Simulation summary

r2SCAN meta-GGA predicts that a two-dimensional (2D) nanosheet of Al₅InTe₃Se₃ (under an in-plane biaxial strain of +4%) has an electron effective mass of 0.23 m_e.
DFT (PBEsol) gives ordered Zr₀.₅Ti₀.₅O₂ (Cm, monoclinic) ([010] axis strained uniaxially by +0.8%) (remark: doubtful) an electron effective mass of 4.75 m_e.
PBE+D3 gives LiAuCl₂ (R3̄m, rhombohedral) (using the LiAgCl₂ cell parameters) an electron effective mass of 0.35 m_e.
r²SCAN+D3(BJ) gives InGa₂Al₂As₅ (Cm, monoclinic) ((001) biaxial strain, ε = -2%) an electron effective mass of 0.09 m_e.
PBEsol+U gives In₆WO₁₂ (R3̄, rhombohedral) an electron effective mass of 0.24 m_e.
DFT (PBEsol) gives Te₂Ta₂O₉ (Fdd2, orthorhombic) an electron effective mass of 0.91 m_e.
DFT-LDA gives CsKMgSe₂ (P4̄m2, tetragonal) (pressure: 1.5 GPa) an electron effective mass of 0.31 m_e.
DFT-LDA predicts that InAlS3 (R32) has an electron effective mass of 0.13 m_e.
DFT (PBEsol) predicts that Zn₃P₂ (Ia3̄, cubic) (remark: doubtful: the gap is so narrow that the bands may be inverted) has an electron effective mass of 0.25 m_e.
PBE+D3(BJ) gives W₃MoSe₆Te₂ (Pmm2, orthorhombic) an electron effective mass of 0.63 m_e.
PBEsol+D3(BJ) gives 1T-SnSSe ((0001) biaxial strain, ε = -0.5%) an electron effective mass of 0.27 m_e.
PBE+D3(BJ) gives SeF4 (P212121) (remark: doubtful) an electron effective mass of 3.47 m_e.
PBE+D3(BJ) gives ordered W₀.₇₅Mo₀.₂₅S₂ (Imm2, orthorhombic) (remark: doubtful) an electron effective mass of 0.55 m_e.
DFT (PBE) predicts that HfCO₄ (Cc, monoclinic) has an electron effective mass of 1.35 m_e.
DFT (PBE) gives TiSiO₄ (P6₃mc, hexagonal) an electron effective mass of 2.95 m_e.
GFN1-xTB (tight binding) gives NbW2ReS8 (Pmm2) (-0.8% uniaxial strain along [001]) (remark: doubtful: it relaxed to a cell whose proportions differ from the given one's by over 8%) an electron effective mass of 2.45 m_e.